First-principles data

Crystal	Space group	System	Method	Result
BaSrGa2	P21/m	-	LDA	density of states within about 0.4 eV of the Fermi level 0.630 states/eV per atom
AuRhTa$_{12}$Sb$_{2}$	Pmm2	ε$_{biax}$ = -0.8% in the (001) plane	PBEsol	density of states within about 0.4 eV of the Fermi level 0.815 states/eV per atom; energy relative to the unstrained cell 3.177 meV/atom; mean in-plane stress, positive in tension -3.729 GPa